Simulation summary

According to HSEsol, Ag16In16PSe15S15At in P1 has a formation energy from the elements of -0.51 eV/atom.

At the r2SCAN+U level, Ba3Ni2Cr(P2O7)3 in P-1 shows a shear elastic modulus of 34 GPa and an elastic modulus of 87 GPa.

According to r2SCAN+U ΔSCF, scaled to measurement, La5YSc4Al5SiO23N in C2 has an estimated energy of the first Ce³⁺ 4f–5d absorption band of 1.74 eV.

At the r2SCAN meta-GGA level, Ba8O7(O2) in R-3m shows a crystal density of 5.81 g/cc and a cohesion energy of 5.04 eV/atom.

At the r2SCAN+D4 level, Sc3RhS6 in C2/c shows a formation energy from the elements of -1.78 eV/atom.

At the r2SCAN meta-GGA level, the (120) face of Nb3Ge (niobium-germanium) in P4_2/n shows a surface energy per unit area of 2.19 J/m^2.

At the r2SCAN meta-GGA level, the (0001) face of Zr3Si2C2 in P6_3/mmc shows a surface energy per unit area of 1.61 J/m^2.

At the r2SCAN meta-GGA level, BiZr31O64 in I-4m2 shows an atomic volume of 11.4 Å³/atom.